## AlInCu2O4 [P2/m, no. 10]
r2SCAN results
calculated VBM–CBM gap: 1.40 eV

## Ga4InAlP2As4 [C222, no. 21]
PBEsol results
conduction-band effective mass: 0.06 mₑ

## AlMgBa4 [P4/mmm, no. 123]
PBEsol results
elastic modulus C33: 17.73 GPa
elastic modulus C44: 11.43 GPa
Hill-averaged Poisson ratio: 0.202
longitudinal sound speed in the polycrystalline material: 2.705 km s⁻¹
isotropic aggregate VS: 1.654 km s⁻¹
θD from the mean sound velocity: 154.3 K

## L11 CuPt, under 6 GPa
PBEsol results
lowest zone-centre optic mode frequency (negative when imaginary): 120.9 1/cm

## ZnTe (zinc telluride), +1.5% [001]/[110] shear strain
optB88-vdW results
calculated VBM–CBM gap: 0.90 eV
lab value: unstrained ZnTe (cubic, F-43m): band gap = 2.25 eV (300 K)

## Ta2K2SeS3 [P3m1, no. 156]
PBEsol results
lowest zone-centre optic mode frequency (negative when imaginary): 39.44 1/cm

## LuYO4 [Cm]
r2SCAN results
mean atomic volume: 12.6 Å3/atom

## Rb2AuBr [Cmcm], on the lattice of Rb2AuCl
WC results
calculated VBM–CBM gap: 0.19 eV

## Bi2Mg2S4IBr [Cm, no. 8]
HSE06 results
formation energy per atom: -0.96 eV atom⁻¹

## Sc2MoC2 [C2/c]
MACE-MPA-0 (machine-learned potential) results
lowest zone-centre optic mode frequency (negative when imaginary): 125.5 1/cm

## SnB2TiS6 [R-3, no. 148], +1% (0001) biaxial strain
HSEsol results
mean atomic volume: 19.7 Å3/atom

## rhombohedral caesium germanium bromide [R3m, no. 160], cell parameters taken from CsGeCl3
PBEsol+SOC results
remark: doubtful: the cell's symmetry or starting geometry may have kept it from a lower structure
calculated smallest direct gap: 0.300 eV

## Mo2LuSi2 [I4/mmm, no. 139]
HSE06 results
lowest zone-centre optic mode frequency (negative when imaginary): -170.5 1/cm

## BaSr2ZrAl2O9 [P-3m1], -1% biaxial strain in the (0001) plane
HSE12+SOC results
calculated VBM–CBM gap: 0.00 eV

## Mg3Cd3S2Se4 [P3m1, no. 156]
r2SCAN results
calculated VBM–CBM gap: 1.85 eV

## BaBi2O4 [C2/m], -1.2% biaxial strain in the (100) plane
r2SCAN+D3(BJ) results
lowest zone-centre optic mode frequency (negative when imaginary): 36.98 1/cm